Task: estimate the PBEsol result for Si: silicon with 1 As added and 2 Si removed, structure 9cf635.
Answer: energy change from the start -0.69 eV

Q: What does DFT (PBE) give for BaY2Au3Ge3 [P-3m1]?
A: The volume is 23.7 Å³ per atom.

Q: What does RPBE give for the (100) surface of Nd2NiRhC4 [Pmm2]?
A: The E_ads(C) from RPBE is 2.79 eV.

Q: What does r2SCAN give for a crystal of InP grown at anion share 1 and a temperature of 735 °C, with magnesium doping of 10^16.3 per cm³ (remark: in holes, at the solubility limit)?
A: The log10 of the doping limit in cm⁻³ is 17.20.